Computed values

According to r²SCAN+rVV10, lanthanum nitride (LaN) (Fm-3m) (keeping the HoN lattice) has a density of states within about 0.2 eV of the Fermi energy of 0.325 states/eV per atom and a mean carrier speed at the Fermi energy of 5.881 10⁵ m/s. According to PET-MAD-S 1.6 (machine-learned potential), molybdenum rhenium selenide (Mo₃ReSe₈) (Pmm2) (remark: doubtful: it includes the strain energy of another functional's geometry) has an E_f of -0.6 eV per atom. According to DFT (LDA), strontium copper oxide (SrCu₂O₂) (I4₁/amd) (+2% equibiaxial strain in (001)) has a mean atomic volume of 14 Å³/atom. According to rVV10, ordered W₀.₅Mo₀.₅Te₂ (Pmma) (+1% strain along [001], no Poisson relaxation) has a strain-induced change in total energy of 0.952 meV/atom and a uniaxial stress σ (positive in tension) of 1.128 GPa.